* amorphous Si3N4 with 4.3 NH2 and 4.3 NH per nm², reaction N-[C3H7Cl2Si]* + Ru(EtCp)2 → N-Ru(EtCp)* + [C3H7Cl2Si]EtCp (Ru(EtCp)2 = bis(ethylcyclopentadienyl)ruthenium) at a full inhibitor layer of trichloro(propyl)silane (bound by Si(nPr)Cl3 + H* → SiC3H7Cl2* + HCl; 2.6 per nm²), less one molecule per cell,, 1.16 nm² cell: optB88-vdW//r2SCAN+rVV10 (remark: not checked against measurements; its edge-sharing tetrahedra may be unusually reactive; one patch of a glass that a learned potential made; the separated products may be too high; the slab has a lower form) reaction energy (from the separated reactants to the separated products) 3.06 eV
* gas-phase dissociation MgCl(OiPr) → Mg(OiPr) + Cl: r2SCAN-D4//ωB97X-D3(BJ) (remark: not checked against measurements) bond dissociation energy at 0 K 4.71 eV
* initially bare amorphous HfO2 surface at an adsorbed HF coverage of 15.1 nm⁻², 1.20 nm² cell: HSE06//r2SCAN+rVV10 (remark: a rebuilt layer, which a real surface needn't reach; one patch of a glass that a learned potential made) shift of the vacuum level from the unmodified surface (against the potential deep in the slab) 0.44 eV
* gas-phase reaction Ta(CH3)3Cl2 → Ta(CH3)3Cl + Cl: a collision-limit estimate on ωB97M(2)//PBE0-D3(BJ) with Lindemann falloff (remark: not checked against measurements) log10 of an upper bound on the rate constant in s⁻¹ (300 °C, in 100 Pa of N2) -20.5
* AlN(10-10) with adsorbed NH2 (one per top Al) and H (one per top N), reaction N-AlEt2* + NH3 + NH3 → N-AlEt(NH2)* + C2H6 + NH3 (co-reactant's ligand exchange; following N-H* + AlEt3 → N-AlEt2* + C2H6; the grafted Al is bonded to one N and one NH2 of the surface), 0.93 nm² cell: transition-state theory on HSE06-D3(BJ)//r2SCAN+rVV10 (remark: r2SCAN+rVV10 missed its lab check on barriers; a higher saddle may lie on the way; a lower path may exist) log10 of the rate constant of crossing the barrier in s⁻¹ (from the adsorbed state, 100 °C) -14.0, log10 of the rate constant of crossing the barrier in s⁻¹ (from the adsorbed state, 200 °C) -8.9, log10 of the rate constant of crossing the barrier in s⁻¹ (from the adsorbed state, 300 °C) -5.5, log10 of the rate constant of crossing the barrier in s⁻¹ (from the adsorbed state, 400 °C) -3.2
* single Al atom on free-standing ML 1H-MoTe2 with one empty Te column: r2SCAN+rVV10 (remark: this method missed its lab check) binding energy (at its deepest site, against the free atom, positive if bound) 3.58 eV, energy relative to bulk Al (at its deepest site) 0.15 eV, energy relative to an adatom on the pristine sheet (at its deepest site) -2.12 eV
* bare C54 TiSi2(001) surface, reaction HfCp(NMe2)3 → Hf(C5H5)(NMe2)2* + NMe2* (HfCp(NMe2)3 = (cyclopentadienyl)tris(dimethylamido)hafnium), 1.57 nm² cell: r2SCAN+rVV10 (remark: not checked against measurements; other bonds change too; the slab has a lower form) reaction energy (from the separated reactants to the adsorbed products) -2.70 eV
* gas-phase dissociative electron attachment e⁻ + Ge(SiMe3)Cl3 → Ge(SiMe3)Cl2⁻ + Cl: PBE0-D3(BJ)//ωB97X-D3(BJ) (remark: not checked against measurements) thermochemical threshold energy at 0 K 1.36 eV
* O vacancy near the interface of orthorhombic Hf0.5Zr0.5O2(100) on amorphous SiO2, 3.0 Å into the orthorhombic Hf0.5Zr0.5O2 from interface 2, at a site bonded to 2 Hf + 1 Zr: HSE06 hybrid DFT (remark: one site in one model) net spin moment (charge state +1) 1 μB, shortest distance across the vacancy, Hf-Zr (charge state +1) 3.75 Å, largest Hirshfeld spin of one atom, on Zr (charge state +1) 0.34 μB
* surface reaction C2H5(ads) + O(ads) → CH3CH(ads) + OH(ads) on Mo(321): rev-vdW-DF2 C-H distance in the transition state (breaking bond) 1.45 Å, H-O distance in the transition state (forming bond) 1.21 Å, magnitude of the transition state's imaginary frequency (rigid slab) 1357 cm-1, net Bader charge on the adsorbate in the transition state -1.47 e, zero-point correction to the forward barrier -0.16 eV
* monoclinic P21/c Hf0.5Zr0.5O2 with 6.25% Y substitution on the cation sublattice and, on the O sublattice, 1.56% charge-compensating plus 1.56% uncompensated vacancies, stress-free, one quasi-random Hf15Zr15Y2O62 cell: r2SCAN+rVV10 effective coordination number of O 3.4, mean bond length of O 2.137 Å
* an extra O atom in amorphous W4N, mean over cells, no tunneling: RPBE + harmonic transition-state theory on rescaled r2SCAN geometries and vibrations (remark: not checked against measurements; the glass itself settled at a site, which makes this unsure; a most stable site has a host atom moved to another place, and a lower one may have been missed; for H in metallic glasses such barriers are mostly above the measured ones; a learned potential made the glass; may be off by several orders of magnitude) log10 of the diffusivity in m²/s (25 °C) -41.0, log10 of the diffusivity in m²/s (100 °C) -34.1, log10 of the diffusivity in m²/s (400 °C) -21.8